[optB86b-vdW] CdI2-type titanium(IV) telluride: E_f = -0.71 eV per atom; vs lab value: formation enthalpy = -50.9 kcal/mol
[HSE06 hybrid DFT] orthorhombic CuGeAsTe in Pmn21: E_f = -0.12 eV per atom
[r²SCAN+U] Sr2Co(BO3)2 in C2/m: E_f = -2.78 eV per atom
[r²SCAN+rVV10] trigonal Ca4Bi2O9 in P-3c1: E_f = -2.31 eV per atom